First-principles data

Calculations on gaseous VHCl3 with ωB97M-V//ωB97X-D3(BJ) yield a multiplicity of the electronic ground state of 2.
Calculations on randomly located hydrogen interstitial defects (H_i) in Al₃Sc [Pm3̄m, no. 221] (concentration of 2.9 per 100 lattice sites, starting from the MLIP-selected site) with DFT-PBEsol (remark: the interstitials may not be on their most stable site) yield a typical H–H NN distance of 5.89 Å, a typical separation of H from its nearest Sc neighbour of 1.91 Å, a typical separation of H from its nearest Al neighbour of 1.84 Å, a typical Sc–Sc NN distance of 4.07 Å, a typical separation of Sc from its nearest Al neighbour of 2.87 Å and a typical Al–Al NN distance of 2.85 Å.
Calculations on the reaction Ge2H6(g) → GeH3* + GeH3* (dissociative adsorption) at the two atoms of one dimer (bare Si and bare Si) on otherwise hydrogen-covered Si₀.₂₅Ge₀.₇₅(001)-(2×1) surface (surface supercell of 2.51 nm²) with rev-vdW-DF2//r²SCAN+rVV10 (remark: r2SCAN+rVV10 missed its lab check on barriers; a lower path may exist; one random arrangement of the alloy) yield an Ea (relative to the adsorbed state) of 0.63 eV, an apparent activation energy (TS relative to the separated reactants) of 0.13 eV and an overall kinetic barrier (largest cumulative energy climb between any state and a later one) of 0.63 eV.
With DFT (r2SCAN), we obtain for a Zn atom (bonded to 4 O; 2.45 Å from the defect) at interstitial H (charge +1; as a hydroxyl; nearest metals Zn at 2.3 Å, Zn at 2.4 Å, In at 2.4 Å, Zn at 2.4 Å and In at 2.8 Å) in amorphous In-Zn oxide (In:Zn = 1:2) (remark: such values missed their lab check; a learned potential made the glass) a ⁶⁷Zn NMR quadrupolar coupling parameter C_Q of -26.9 MHz and a quadrupolar asymmetry of 0.51.
With r²SCAN with HSE06 band edges, we obtain for Ru at an interstitial site in wurtzite InN [P6₃mc, no. 186] (remark: a lower state may be missing; a further charge may be stable; this method missed its lab check) a minimum stable charge state of 0.00 e.
Calculations on *CH₂CO → *CHCO + *H over Rh(111) with r²SCAN+rVV10//rev-vdW-DF2 (remark: the same calculation in rev-vdW-DF2 missed its lab check; the slab's lower magnetic state isn't used) yield an activation barrier relative to the adsorbed reactant of 0.56 eV and an ETS − E(gas-phase reactant) of -1.52 eV.
Calculations on an O atom (bonded to 1 In and 2 Ga; 3.32 Å from the defect) at interstitial H (charge +1; as a hydroxyl; nearest metals Ga at 2.4 Å, In at 2.5 Å, Zn at 2.8 Å, Ga at 2.9 Å and In at 3.4 Å) in a-InGaZnO (In:Ga:Zn = 2:2:1) with DFT (r2SCAN) (remark: not checked against measurements; a learned potential made the glass; without the cell's charged background, about 0.2 eV higher per unit of positive charge; with the core hole its sign may differ) yield an initial-state contribution to the O 1s binding energy shift from the average over O atoms in the defect-free film of 0.85 eV and an initial-state O 1s core-level shift (CLS) from the same atom's binding energy in the pristine structure of 0.15 eV.
Calculations on a polar o-phase (Pca21) ZrO₂ (011) film with 8 layers of metal ions and vacuum on both sides (c as the polar axis, biaxial strain of -3%, OH⁻/H⁺ adsorbed on the positive/negative polar surfaces, 1 each per 36 Å²) with PBEsol on r²SCAN+rVV10 geometries (remark: not checked against measurements; it may have no barrier to the lower form; rough, as the bare film leaves this phase; only metastable) yield a ΔE_rxn per pair of charges added to the faces (clean-slab reference, H₂O consumed, exothermic if negative) of -0.385 eV.
With DFT (r2SCAN), we obtain for NTa [P6̄m2, no. 187] (WC structure, sheared on the (0001) plane in the [11̄00] direction with 8 GPa superimposed hydrostatic pressure, other stresses relaxed, stress and strain measured from the pressurized state) a min. Ta-N distance at max. stress (neighbors defined at zero strain) of 2.1 Å and a largest separation of initially neighbouring tantalum and nitrogen atoms at the highest stress reached of 2.53 Å.
With HSE06 on r²SCAN geometries, we obtain for an O atom (bonded to 1 In and 2 Ga at 1.80 to 2.31 Å) in non-crystalline In-Ga oxide of metal composition In:Ga = 1:2 (quenched structure 2, no defects) (remark: such values missed their lab check; a learned potential made the glass; the sign means little, as η is near 1) a ¹⁷O quadrupole coupling C_Q (eQV_zz/h) of -5.88 MHz.
Calculations on the gas-phase ion-pair formation e⁻ + SnMeBr3 → SnMeBr2⁺ + Br⁻ + e⁻ with CCSD(T)//ωB97X-D3(BJ) (remark: not checked against measurements) yield a 0 K thermochemical limit for the reaction of 7.52 eV.
Calculations on a free pair of neutral helium and hafnium atoms (pair energy minus the sum of the isolated-atom energies, lowest state found) with scalar-relativistic MP2 (remark: not checked against measurements; lacks spin-orbit coupling, which matters here) yield an interatomic potential at 2 Å of 0.546 eV, an interatomic potential at 2.2 Å of 0.416 eV, an interatomic potential at 2.4 Å of 0.331 eV, an interatomic potential at 2.6 Å of 0.264 eV, an interatomic potential at 2.8 Å of 0.189 eV and an interatomic potential at 3 Å of 0.119 eV.
With LAK + defect scattering theory, we obtain for substitutional C (C_Si) in the off-centre configuration in RhSi [P2₁3, no. 198] (remark: not checked against measurements; only the initial slope, as a whole at.% may add far less) a residual resistivity increase per at.% of defects, dilute limit of 101 μΩ cm per at.%.
With r²SCAN+rVV10, we obtain for polar orthorhombic (Pca21) HfO2 (clamped to the polar phase's (011) plane at -1% biaxial strain, in its own lowest orientation) (remark: not checked against measurements) a short lattice constant of the pseudocubic cell of 5.020 Å, a bpc (apc ≤ bpc ≤ cpc) of 5.037 Å and a long-axis lattice parameter of the pseudocubic cell of 5.179 Å.
With LAK + Boltzmann transport with a constant mean free path, we obtain for CuNi₂Ti [Pmmn, no. 59] (relaxed using the r2SCAN functional, a the shortest axis and b the longest) (remark: the same calculation in r2SCAN missed its lab check; so anisotropic that a polycrystal's value can lie far from the mean) a 1/(e·abs(mean RH)) at 295 K of 7.75 ×10²² cm⁻³ and a Hall mobility per nm of mean free path at 295 K of 0.678 cm² V⁻¹ s⁻¹.
With HSE06 + transition-state theory with a kT/h prefactor, we obtain for an unsaturated bond on a Si atom bonded to three other Si atoms, close to the interface of Al₂O₃ on Si(001) (0.9 Å into the Si from interface 1, the upper (001) face of Si against Al2O3, total charge 0, reaction: Si-H + HF → Si-F + H2) (remark: one path at one site in one model; the bonds that change differ from those named; not checked against measurements) a decadic logarithm of the forward rate constant in 1/s, corrected for zero-point energy, at 125 °C of -9.9, a decadic logarithm of the forward rate constant in 1/s, corrected for zero-point energy, at 400 °C of -0.4, a log10(k_rev/s⁻¹) with zero-point energy correction at 125 °C of -10.4 and a log10(k_rev/s⁻¹) with zero-point energy correction at 400 °C of -0.6.
Calculations on Zn/Ti co-doped rocksalt GaN with 16.7% Zn and 16.7% Ti on the cation sites (zero external stress, random alloy modelled by one Ga₃₂Zn₈Ti₈N₄₈ SQS) with HSE06 on r²SCAN+rVV10 geometries (remark: not checked against measurements) yield a valence band top measured from that of the wurtzite phase, using anion alignment of 0.06 eV and a conduction band edge position relative to the wurtzite conduction band edge, aligned at the anions of -0.20 eV.
With r²SCAN-D4/SMD//B3LYP-D4, we obtain for the aqueous cleavage of the Si-O bond of Si(OH)-O at a corner of the cube Si8O12, whose other corners bear H (a cluster model of SiO2) by OH⁻ (extra explicit waters: 3, etchant: 1 M, mechanism: associative) (remark: this method missed its lab check) a Gibbs free energy of the reactant complex relative to the separated reactants at 25 °C of -23.2 kJ/mol, a relative Gibbs energy of TS1 (Si-O bond forming and H transfer, 25 °C, separated reactants taken as zero) of 44.5 kJ/mol, a ΔGIM relative to the sum of the isolated reactants (adduct intermediate, T = 25 °C) of 7.3 kJ/mol, a ΔG_TS2 relative to the free reactants (Si-O breaking, T = 25 °C) of 28.3 kJ/mol and a Gibbs free energy of the product complex relative to the separated reactants at 25 °C of -33.6 kJ/mol.
Calculations on the Si-O bond-breaking step in the wet etch of Si(OSiH₃)₂(CH₃)-OSiH₃ (cluster model of an organosilicate low-k dielectric) by aqueous OH⁻ with N(CH₃)₄⁺ (extra explicit H2O: 3, etchant: 1 mol/L, preassociated, mechanism: associative) with LC-ωPBE-D3(BJ)/SMD//B3LYP-D4 (remark: this method missed its lab check) yield a Gibbs free energy of the reactant complex relative to the separated reactants at 25 °C of 32.2 kJ/mol, a G(TS1) − G(separated reactants) for Si–O formation at 25 °C of 58.6 kJ/mol, a ΔGIM relative to the sum of the isolated reactants (adduct intermediate, T = 25 °C) of 20.1 kJ/mol, a ΔG_TS2 relative to the free reactants (Si-O breaking, T = 25 °C) of 38.0 kJ/mol and a Gibbs free energy of the product complex relative to the separated reactants at 25 °C of -11.2 kJ/mol.
Calculations on the reaction acac* + CH3CH2OH* → Hacac* + CH3CH2O* on Ru(0001) (Hacac: acetylacetone (enol), acac: acetylacetonate) with harmonic transition-state theory on RPBE//rev-vdW-DF2 yield a log10 of the forward reaction rate per site in s⁻¹ at unit coverages and 200 °C of 11.7, a log10 of the forward reaction rate per site in s⁻¹ at unit coverages and 300 °C of 11.8, a log10 of the forward reaction rate per site in s⁻¹ at unit coverages and 400 °C of 11.9 and a 300 °C reverse rate constant per site at unit coverages, log10(k/s⁻¹) of 11.8.
With rev-vdW-DF2, we obtain for hydrogen ad-atom on a free-standing MoSi₂N₄ sheet one layer thick (remark: depends on the cell's size; not checked against measurements) a binding energy of the free neutral atom to the sheet (positive if bound) of 0.82 eV.
With LAK on r²SCAN geometries, we obtain for a Ga atom (bonded to 4 O; to 5 O without the defect; 2.26 Å from the defect) at an O vacancy holding one H (charge +1; as H on metal; the missing O was bonded to 2 Ga and 2 Zn; nearest metals Zn at 1.7 Å, Ga at 1.7 Å, Ga at 2.3 Å, Zn at 2.6 Å and Zn at 3.6 Å) in InGaZnO₄ in the amorphous state (remark: such values missed their lab check; a learned potential made the glass; the sign means little, as η is near 1) a ⁷¹Ga quadrupole coupling constant (C_Q) of -9.3 MHz.
With ωB97X-D3(BJ), we obtain for the encounter complex in the gas-phase protolytic reaction of MoO₂Cl₂ with H₂O₂ yielding MoO₂(OOH)Cl and HCl (spin-zero state) a H-Cl bond distance (bond that forms during the reaction) of 2.75 Å and a Mayer bond order of the new H–Cl bond made by the reaction of 0.00.
With transition-state theory on HSE06-D3(BJ)//r²SCAN+rVV10, we obtain for the reaction O-H* + RuCp2 → O-Ru(C5H5)* + CpH (RuCp2 = bis(cyclopentadienyl)ruthenium) on amorphous SiO2 with 4.1 OH per nm² (1.45 nm² cell, gas at 10 Pa) (remark: r2SCAN+rVV10 missed its lab check on sticking probabilities; includes a surface proton's move; one patch of a glass that a learned potential made; the reference surface relaxed to a lower form; the slab has a lower form) a log10 of the reverse rate constant in s⁻¹ at 250 °C of 12.1.